HNaO (space group P21/m) was studied in r2SCAN+rVV10, where its modulus of rigidity equals 20.8 GPa, its Young's modulus E equals 52.3 GPa, its Poisson ratio (ν) equals 0.26, its crystal density equals 2.28 g/cm^3, its modulus of hydrostatic compression equals 30.5 GPa and its universal anisotropy index (5G_V/G_R + K_V/K_R − 6) equals 2.7. When HNaO (Cmcm) is measured, the density is 2.03 g/cm³.

Within DFT-r2SCAN, Au7CaZn5 (space group Imm2) is found to have an unscreened Drude plasma energy of 5.81 eV, a lowest bare plasma energy over all polarisations of 5.55 eV, a quasi-static Q_LSPR (−ε_1/ε_2) at 633 nm of 1.2, a solar absorptivity of the opaque material of 23 %, a visible light transmittance of a 10 nm film of 25 % and a hyperbolic spectral bandwidth Δ(ħω) of 0.00 eV.

Pb2S5Sb2 (space group Pnma) was studied in r2SCAN+rVV10, where its calculated direct gap E_g^dir equals 1.31 eV and its calculated fundamental gap including spin–orbit effects equals 1.11 eV.

AsNbZr (space group Pnma) was studied in DFT-r2SCAN, where its unscreened Drude plasma energy equals 3.16 eV, its lowest bare plasma energy over all polarisations equals 2.80 eV, its lowest-energy plasmon equals 19.64 eV, its solar absorptivity of the opaque material equals 44 %, its visible light transmittance of a 10 nm film equals 21 % and its hyperbolic spectral bandwidth Δ(ħω) equals 0.00 eV.

Within DFT-r2SCAN, Ir2LaSn4 (space group Pnma) is found to have a La 5d contribution to N(E_F) in states per eV per La atom of 0.30, a La 4f contribution to N(E_F) in states per eV per La atom of 0.073, an Ir 5d contribution to N(E_F) in states per eV per Ir atom of 0.23, a Sn 5s contribution to N(E_F) in states per eV per Sn atom of 0.031 and a Sn 5p contribution to N(E_F) in states per eV per Sn atom of 0.17.

Within r2SCAN+U, V6O13 (space group Cm) is found to have a C11 of 282 GPa, a C12 of 128 GPa, a C13 of 93.5 GPa, a C22 of 341 GPa, a C23 of 102 GPa and a C33 of 280 GPa.

Within DFT-r2SCAN, GeNiP3 (space group Cc) is found to have an ε_2 at 0.5 eV excluding the intraband (Drude) term of 32, an ε_2 at 0.75 eV excluding the intraband (Drude) term of 31, an ε_2 at 1 eV excluding the intraband (Drude) term of 27, an ε_2 at 1.25 eV excluding the intraband (Drude) term of 17, an ε_2 at 1.5 eV excluding the intraband (Drude) term of 13 and an ε_2 at 2 eV excluding the intraband (Drude) term of 16.

Within DFT-r2SCAN, Cu3OF5 (space group Pc) is found to have a m_e* of 2.90 m₀.

Within DFT-r2SCAN, PbTi3O7 (space group P21/m) is found to have a bulk modulus B_0 of 151 GPa.

Within DFT-r2SCAN, Ba7Ca2 (space group P-31m) is found to have a closest Ba–Ca contact distance of 4.32 Å and a d_NN(Ba–Ba) of 4.35 Å.

Within DFT-r2SCAN, CuLa2Zn (space group P4/mmm) is found to have a real part of the relative permittivity at 633 nm of -3.9 and an imaginary dielectric function ε_2(633 nm) of 18.

Within r2SCAN+rVV10, BKNaP2Rb (space group C2/m) is found to have an average Bader volume of Rb of 29.8 Å3, an average Bader volume of K of 23.5 Å3, an average Bader volume of Na of 10.6 Å3, an average Bader volume of B of 19.6 Å3 and an average Bader volume of P of 40.4 Å3.

Within r2SCAN+rVV10, Cl6La2Rb (space group C2/c) is found to have a Cl 3p PDOS per atom integrated over occupied states of 5.4 and a centre of gravity of the occupied Cl 3p states with respect to the Fermi energy of -5.80 eV.

Within r2SCAN+rVV10, Mo2S4Se2W (space group P3m1) is found to have a S 3p PDOS per atom integrated over occupied states of 4.3 and a sulfur 3p band centre (filled states only, valence band top at zero) of -4.06 eV.

Within DFT-r2SCAN, BaGe2Mg2 (space group I4/mmm) is found to have a DOS at the Fermi level of 0.17 per eV per atom.

Within DFT-r2SCAN, Ca2Nb2O7 (space group C2/m) is found to have a size of the Nb NMR quadrupolar coupling C_Q of 48.7 MHz and a highest NQR transition frequency for Nb of 7.97 MHz.

Within r2SCAN+rVV10, AsK2Tl (space group P21/m) is found to have a closest Tl–As contact distance of 2.81 Å and a closest K–As contact distance of 3.37 Å.

Within DFT-r2SCAN, Rh4RuV3 (space group Amm2) is found to have a V 3d contribution to N(E_F) in states per eV per V atom of 1.07, a Ru 4d contribution to N(E_F) in states per eV per Ru atom of 0.56 and a Rh 4d contribution to N(E_F) in states per eV per Rh atom of 0.38.

BCo4Hf (space group P6/mmm) was studied in DFT-r2SCAN, where its V/N equals 11.4 A^3/atom.

Within r2SCAN+rVV10, C8H9BrN2O (space group P21) is found to have an E above hull of 267 meV per atom, an E_coh of 4.73 eV per atom and a crystal density of 1.84 g/cm^3.

LaPd3B (space group P4mm) was studied in DFT-r2SCAN, where its electric field gradient (EFG) V_zz at lanthanum nuclei equals -5.44 ×10²¹ V/m², its (V_xx − V_yy)/V_zz at the La site equals 0.00, its size of the La NMR quadrupolar coupling C_Q equals 27.1 MHz, its highest NQR transition frequency for La equals 5.80 MHz, its electric field gradient (EFG) V_zz at boron nuclei equals -0.61 ×10²¹ V/m² and its (V_xx − V_yy)/V_zz at the B site equals 0.00.

Within r2SCAN+U, LiFeP2O7 (space group C2) is found to have an electric field gradient (EFG) V_zz at phosphorus nuclei of 5.53 ×10²¹ V/m² and a (V_xx − V_yy)/V_zz at the P site of 0.08.

Within DFT-r2SCAN, Pt4Sb3SnSr2 (space group P-4m2) is found to have an E_f of -0.86 eV per atom.

N3Sr3W (space group P63/m) was studied in DFT-r2SCAN, where its closest W–N contact distance equals 1.85 Å and its closest Sr–N contact distance equals 2.71 Å.

Hf2PdSb (space group P21/m) was studied in DFT-r2SCAN, where its unscreened Drude plasma energy equals 3.00 eV, its lowest bare plasma energy over all polarisations equals 2.28 eV, its lowest-energy plasmon equals 15.68 eV, its solar absorptivity of the opaque material equals 50 %, its visible light transmittance of a 10 nm film equals 32 % and its hyperbolic spectral bandwidth Δ(ħω) equals 0.00 eV.

Co8Fe (space group I4/mmm) was studied in DFT-r2SCAN, where its modulus of rigidity equals 81.2 GPa, its Young's modulus E equals 215 GPa, its Poisson ratio (ν) equals 0.33, its crystal density equals 8.88 g/cm^3, its modulus of hydrostatic compression equals 205 GPa and its universal anisotropy index (5G_V/G_R + K_V/K_R − 6) equals 2.5.

Within DFT-r2SCAN, Cu3MnS2Se2 (space group C2) is found to have a bulk modulus B_0 of 72 GPa.

Within r2SCAN+U, SrMn(SeO3)2 (space group P21/c) is found to have a C11 of 64.1 GPa, a C12 of 16.5 GPa, a C13 of 21.1 GPa, a C22 of 57.7 GPa, a C23 of 27.3 GPa and a C33 of 72.8 GPa.

EuNpP2 (space group R-3m) was studied in DFT-r2SCAN, where its plasma frequency ω_p equals 1.74 eV, its v_F,rms equals 1.51 ×10⁵ m/s, its λ × ρ_0 equals 29.2 ×10⁻¹⁶ Ω m², its smallest principal plasma frequency equals 1.20 eV, its maximum plasma frequency equals 1.96 eV and its resistivity × MFP along the best axis equals 24.4 ×10⁻¹⁶ Ω m².

Within DFT-r2SCAN, AlCo4Ti3 (space group P4/mmm) is found to have a modulus of rigidity of 101 GPa, a Young's modulus E of 254 GPa, a Poisson ratio (ν) of 0.25, a crystal density of 6.56 g/cm^3, a modulus of hydrostatic compression of 169 GPa and a universal anisotropy index (5G_V/G_R + K_V/K_R − 6) of 0.05.

AgAs2La2O2Pd (space group P-4m2) was studied in DFT-r2SCAN, where its real part of the relative permittivity at 633 nm equals 8.0 and its imaginary dielectric function ε_2(633 nm) equals 1.2.

Within DFT-r2SCAN, Al2Ca2Cu3 (space group C2/m) is found to have a V/N of 19.6 A^3/atom.